orthorhombic iridium monosilicide in Pnma, vanadium dopant on a silicon site
functional: r²SCAN
remark: not checked against measurements
solution energy of V relative to bulk V and bulk Si: 1.29 eV

cubic trimolybdenum silicide in Pm3̄n, antimony dopant on a silicon site, rich limits from the elemental reference phases or the onset of spontaneous vacancy formation, neglecting secondary compound phases
functional: RPBE on r2SCAN geometries
remark: not checked against measurements
Sb impurity formation energy in the Mo-rich limit, referenced to bulk Sb: 0.73 eV
Sb impurity formation energy in the Si-rich limit, referenced to bulk Sb: 1.96 eV

hexagonal titanium diboride in P6/mmm, platinum dopant on a titanium site, rich limits from the elemental reference phases or the onset of spontaneous vacancy formation, neglecting secondary compound phases
functional: RPBE on r2SCAN geometries
remark: not checked against measurements; may not be converged with the cell's size
Pt impurity formation energy in the Ti-rich limit, referenced to bulk Pt: 5.66 eV
Pt impurity formation energy in the B-rich limit, referenced to bulk Pt: 2.55 eV

hexagonal zirconium boride in P6/mmm, zinc dopant on a boron site
functional: PBEsol on r2SCAN geometries
remark: not checked against measurements; may not be converged with the cell's size
solution energy of Zn relative to bulk Zn and bulk B: 2.88 eV

orthorhombic zirconium disilicide in Cmcm, aluminum interstitial
functional: RPBE on r2SCAN geometries
remark: not checked against measurements
E_sol(Al) vs. bulk Al: 2.47 eV

La_i in amorphous Y₂Si₂O₇, charge state q = +2, electron chemical potential at midgap, average over the cells' most stable sites
functional: DD-PBE0 on r2SCAN geometries
remark: not checked against measurements; a learned potential made the glass; charge or spin leaves the guest in some cells
dissolution energy with respect to a free La atom: -7.06 eV

cubic intermetallic IrAl in Pm3̄m, tin dopant on an aluminum site
functional: optB86b-vdW on r2SCAN geometries
remark: not checked against measurements
solution energy of Sn relative to bulk Sn and bulk Al: 3.22 eV

AuAl2 in Fm-3m, Os on Au's site, rich limits set by the pure elements or spontaneous vacancies, ignoring other compounds
functional: RPBE on r2SCAN geometries
remark: not checked against measurements
Os impurity formation energy in the Au-rich limit, referenced to bulk Os: 0.36 eV
Os impurity formation energy in the Al-rich limit, referenced to bulk Os: -0.90 eV

Ta_i in amorphous Al₂O₃, charge state q = +1, electron chemical potential at midgap, average over the cells' most stable sites
functional: PBEsol on r2SCAN geometries
remark: not checked against measurements; a learned potential made the glass; this method may prefer other sites
incorporation energy with respect to bulk Ta: 2.86 eV
dissolution energy with respect to a free Ta atom: -6.07 eV

Ni2Al3 in P-3m1, Be on Al's site, the lowest of the inequivalent sites
functional: RPBE on r2SCAN geometries
remark: not checked against measurements
solution energy of Be relative to bulk Be and bulk Al: 0.89 eV

cubic niobium metal in Im3̄m, substitutional cadmium atom
functional: RPBE on r2SCAN geometries
remark: not checked against measurements
E_sol(Cd) vs. bulk Cd: 0.47 eV

orthorhombic molybdenum hemicarbide in Pbcn, zinc dopant on a molybdenum site, rich limits from the elemental reference phases or the onset of spontaneous vacancy formation, neglecting secondary compound phases
functional: r²SCAN
remark: not checked against measurements
Zn impurity formation energy in the Mo-rich limit, referenced to bulk Zn: 1.54 eV
Zn impurity formation energy in the C-rich limit, referenced to bulk Zn: 1.28 eV